Simulation summary

## the reaction RuCl(CO)* → Ru(CO)* + Cl* on Al/Ru-terminated RuAl(110)
rev-vdW-DF2 results
remark: this method missed its lab check
forward activation barrier from the adsorbed reactant: 0.53 eV

## bond-breaking step that turns adsorbed CH3C(CH3)NCCHN into adsorbed CH3C(CH2)NCCHN plus hydrogen adatom on Co/Si-terminated CoSi2(110)
rev-vdW-DF2 results
remark: this method missed its lab check
forward activation barrier from the adsorbed reactant: 1.02 eV